crystal & space group & system & theory & thermopower S with 1e+18 carriers/cm³ at 600 K [μV K⁻¹] & thermopower S with 1e+19 carriers/cm³ at 600 K [μV K⁻¹] & thermopower S with 1e+20 carriers/cm³ at 600 K [μV K⁻¹] & thermopower S with 1e+21 carriers/cm³ at 600 K [μV K⁻¹] \\
\hline
ZnRh$_{2}$O$_{4}$ & Fd$\bar{3}$m, No. 227 & electron carriers & r2SCAN + SOC & -667 & -469 & -275 & -109 \\